Crystal  Symmetry  Case  Method  Result
Ti6O  P-31c  -  GGA-PBEsol  Allen–Dynes logarithmic average frequency 16.9 meV; clean-limit London penetration depth 115 nm; superconducting coherence length in the clean limit 339 nm; relative width of the superconducting gap distribution on the Fermi surface 135 %; λ × mean-squared phonon energy 218 meV²
Th2AsTe  R-3m  -  GGA-PBEsol  Allen–Dynes logarithmic average frequency 8.9 meV; λ × mean-squared phonon energy 46 meV²
Er3Ni2Ga4  P-6  -  GGA-PBEsol  Allen–Dynes logarithmic average frequency 11.7 meV; clean-limit London penetration depth 66 nm; superconducting coherence length in the clean limit 2978 nm; λ × mean-squared phonon energy 84 meV²
TiNi3Al2  P-3m1  spin-orbit: if heavy  r²SCAN  Allen–Dynes logarithmic average frequency 17.7 meV; λep⟨(ħω)²⟩ in r²SCAN, including any correction for spin–orbit coupling 83 meV²
ZrTi2Ni  Cmcm  spin-orbit: if heavy  r²SCAN  Allen–Dynes logarithmic average frequency 14.8 meV; r2SCAN London penetration depth λL in the clean limit, including any SOC correction 92 nm; ξ_clean (r²SCAN, incl. spin-orbit coupling correction, if any) 25 nm; r2SCAN Fermi-surface spread of the superconducting gap Δk, including any spin-orbit correction 32 %; λep⟨(ħω)²⟩ in r²SCAN, including any correction for spin–orbit coupling 268 meV²
MnP-type RhAs  -  -  GGA-PBEsol  Allen–Dynes logarithmic average frequency 15.8 meV; clean-limit London penetration depth 75 nm; superconducting coherence length in the clean limit 1026 nm; λ × mean-squared phonon energy 128 meV²
Zr3NbC4  R-3m  -  GGA-PBEsol  Allen–Dynes logarithmic average frequency 35.5 meV; clean-limit London penetration depth 58 nm; superconducting coherence length in the clean limit 191 nm; relative width of the superconducting gap distribution on the Fermi surface 29 %; λ × mean-squared phonon energy 1123 meV²
Sc2MgO  P63/mmc  -  r²SCAN  Allen–Dynes logarithmic average frequency 25.7 meV; r2SCAN-calculated λ × mean-squared phonon energy 274 meV²